BeZnTe2 in I-42d by QSGW with the vertex -> vertex-corrected QSGW direct band gap 3.35 eV